Cd4Al3GaAs4S4 [R3m, rhombohedral]
functional: PBEsol
bulk modulus B: 66 GPa

In6Sn [R-3]
functional: PBEsol
bulk modulus B: 45 GPa